Calculated properties

amorphous phase of In-Ga-Zn-O with 4:1:1 cation stoichiometry, O atom (bonded to 2 In and 1 Zn at 2.06 to 2.20 Å), pristine, quenched model 7 by r2SCAN with semicore states (remark: such values missed their lab check; a learned potential made the glass) → ¹⁷O quadrupolar coupling constant C_Q -3.14 MHz
TiTaN2 (space group #141), Fe diffusion via vacancies, alloy with ordered site occupancy, diffusing atom at a N lattice site, forming a pair with a missing N atom by optB86b-vdW on r2SCAN geometries (remark: not checked against measurements; activation energies built on it missed their lab check) → activation energy for migration in the [010] direction 2.23 eV, upper-bound activation energy for migration in three dimensions 2.30 eV, E_saddle,max (solute hops) − E_min (solute–vacancy pair) 1.00 eV
(CH3)3CNH2* dissociation to CH3C(CH2)(CH3)NH2* + H* on CO/Mo(110) with 10.7 CO species/nm², cell cross-section 1.12 nm^2 by r2SCAN+rVV10//rev-vdW-DF2 (remark: the same calculation in rev-vdW-DF2 missed its lab check on clean surfaces' barriers; it binds differently on the clean surface) → coverage-induced shift of the transition-state energy from its clean-surface value, both relative to the gas phase 0.70 eV
sinoite (Si2N2O), substitutional B on the Si site paired with substitutional P on the Si site, charge +1, spin 1/2, about C1 symmetry, nucleus: B with 1 O at 1.43 Å and 3 N at 1.54 to 1.66 Å, part of the defect, 1.66 Å from the atom with the most spin by hybrid DFT (HSE06) (remark: not fully relaxed) → C_Q(¹¹B) -1.05 MHz, quadrupole asymmetry parameter 0.75, spin-up minus spin-down electron count in the atom's Voronoi cell -0.012 electrons, l = 0 projected spin population in the atom's PAW sphere -0.004 electrons, spin-up minus spin-down p occupation in the atom's PAW sphere -0.013 electrons
bare rutile SnO2(110), ordered monolayer of the carboxylic acid C13H10O2 (R-COOH → RCOO* + H*, R = biphenyl-4-yl, H* on a surface anion) by BEEF-vdW on rev-vdW-DF2 geometries (remark: not checked against measurements; sensitive to the slab's thickness; a small difference, which magnifies errors; at one density or more, not every molecule is bonded to the surface; at one density or more, protons moved, so the layer isn't quite the equation's product) → energy change per molecule added on taking the packing density from 3.11 to 4.66 per nm² (negative if energy is released) -1.4 eV
α-cristobalite SiO2(101) with 4.9 single silanols per nm², reaction O-Zr(NMe2)3* + O3 → O-Zr(NMe2)2(NMeCH2-OOOH)* (oxidant's insertion; following O-H* + Zr(NMe2)4 → O-Zr(NMe2)3* + HNMe2; the grafted Zr is bonded to one O and one OH of the surface), 1.63 nm² cell by transition-state theory on RPBE//r2SCAN+rVV10 (remark: not checked against measurements; a higher saddle may lie on the way; a lower path may exist; a spin crossing wasn't calculated; an electron probably moves on adsorption; its electronic state is in doubt; one determinant describes ozone poorly; other bonds change too; the starting surface has a lower form; the surface has already gained unpaired spins) → log10 of the rate constant in s⁻¹ from the adsorbed state at 100 °C 5.0, log10 of the rate constant in s⁻¹ from the adsorbed state at 200 °C 6.8, log10 of the rate constant in s⁻¹ from the adsorbed state at 300 °C 7.9, log10 of the rate constant in s⁻¹ from the adsorbed state at 400 °C 8.7
wurtzite BeO (space group P63mc), B on Be's site next to a vacancy of Be, charge -1, Cs symmetry, local vibrational mode: the only one, mainly a stretch of O-B by PBEsol at r2SCAN's lattice (remark: its lab check passed, but had no case like this; may lie within the host's longitudinal optical band) → harmonic wavenumber 1130 cm^-1
HfZrO4 (space group Pc), Sr on Hf's site next to a vacancy of O, polar orthorhombic phase, Hf and Zr in alternate (001) planes, charge -2, on the O site with 2 Hf at 2.04 to 2.13 Å and 1 Zr at 2.17 Å by DFT (r2SCAN) (remark: such values missed their lab check) → initial-state O 1s core-level binding-energy shift relative to the perfect crystal (single atom 3.1 Å from the defect center, lower value of the 2 inequivalent sites at that distance) -0.76 eV, initial-state O 1s core-level binding energy shift relative to the pristine crystal for an atom 3.1 Å from the defect center (higher value of 2 inequivalent site types at that distance) -0.31 eV, initial-state O 1s core-level shift ΔE_B with respect to the perfect crystal for the atom at 3.3 Å from the defect centre -0.31 eV, initial-state O 1s core-level binding-energy shift relative to the perfect crystal (single atom 3.4 Å from the defect center, lower value of the 2 inequivalent sites at that distance) -0.65 eV, O 1s BE(defective) − BE(pristine), initial state only, 2-atom mean for the higher-valued of 2 kinds of site at 3.4 Å from the defect centre -0.16 eV, initial-state O 1s core-level shift ΔE_B with respect to the perfect crystal for the atom at 3.7 Å from the defect centre -0.24 eV
CH3CH2CH adsorbed on Al-terminated D023-ZrAl3(110) by rev-vdW-DF2 (remark: this method missed its lab check) → ΔE_f [CH4(g)/H2(g) reference] 1.64 eV
Ge4Se3S (space group #2), Mn interstitial, ordered alloy by r2SCAN+rVV10 (remark: a lower state may be missing) → unpaired electron number in the q = +2 state 5, unpaired electron number in the q = +1 state 4, unpaired electron number in the q = 0 state 3, local magnetic moment on the Mn atom in charge state +2, within its PAW sphere 4.22 μB, local magnetic moment on the Mn atom in charge state +1, within its PAW sphere 3.82 μB, local magnetic moment on the Mn atom in charge state 0, within its PAW sphere 3.68 μB
tetragonal (P42/nmc) phase of Hf0.25Zr0.75O2 doped with Ga on 12.5% of cation sites, with 3.12% of the O sites vacant for charge compensation, relaxed lattice parameters and positions (zero stress), one Zr21Hf7Ga4O62 SQS, no configurational averaging by hybrid DFT (HSE06) (remark: not checked against measurements; the tetragonal cell is distorted, and is tetragonal only on average) → smallest of the three pseudocubic lattice parameters 5.059 Å, median of the three pseudocubic lattice parameters 5.083 Å, longest pseudocubic lattice constant 5.155 Å
adsorbate-free (111) surface of CoSi2 with Si/Co/Si as its top three atomic layers, O atom (bonded to C and Ti) of intact adsorbed Ti(OMe)4, coverage = 0.91/nm2 by r2SCAN on r2SCAN+rVV10 geometries (remark: the hole is probably overscreened in this small cell) → final-state partial charge on O from Bader analysis, including the charge of the core hole -0.70 e, core-hole-induced increase in the adsorbate's Bader electron count (overestimates CT) 0.75
Co/Si-terminated CoSi(100) with one Co atom 0.9 Å below the surface replaced by Zr, Zr moves off-site on relaxation by RPBE on rescaled rev-vdW-DF2 geometries (remark: the same calculation in rev-vdW-DF2 missed its lab check on pure metals; the clean slab may be magnetic; run without spin, though it may be magnetic; a host atom moved far off its site) → Zr-for-Co substitutional energy E_subst (reference states: pure solid Zr, pure ferromagnetic solid Co) -0.06 eV
hexagonal La2O3, substitutional Sb on the La site, μ_tot(q = 0) = 0 μB, μ_tot(q = -1) = 1 μB by HISS (remark: one charge is never the lowest (negative U); this method missed its lab check) → E(0/−1) - E_VBM 5.21 eV, E_CBM - E(0/−1) 0.69 eV
zinc-blende CdTe (space group F-43m), As on Te's site next to In on Cd's site, charge 0, atom: As with 1 In at 2.59 Å and 3 Cd at 2.62 to 2.63 Å, part of the defect by r2SCAN ΔSCF (remark: such values missed their lab check) → As 3d binding energy minus that of arsenic substituting for tellurium in charge state -1 0.66 eV, initial-state contribution to the As 3d core-level shift relative to substitutional As on the Te site in charge state -1 0.67 eV, final-state component of the As 3d CLS (vs. As_Te with q = -1) -0.01 eV
amorphous Ga-Zn oxide (Ga:Zn = 5:1), Ga atom (bonded to 5 O at 1.87 to 2.05 Å), defect-free, quenched sample 3 by r2SCAN with semicore states (remark: such values missed their lab check; a learned potential made the glass) → gallium-71 quadrupolar coupling C_Q 25.0 MHz